Computed values

According to DFT (PBEsol), a (101) film of BaPt4Al4 (film thickness ~8 Å, plane indexed on the ordered lattice, In replacing the outermost Al atoms) has a work function of 4.3 eV.
At the DFT (PBEsol) level, the (10-10) surface of Zr2VCo3 in P63/mmc (8.7 Å film) shows a work function of 3.7 eV.
According to HSE06 hybrid DFT, a (100) film of Pd7Ni5 (about 11 Å thick, with Au for the outermost Ni) (remark: doubtful) has a work function of 4.8 eV.
At the v2-sregTM level, an orthorhombic ZrIr2Si(001) slab in Cmcm, #63 (13.8-Å-thick slab) shows a work function of 4.5 eV.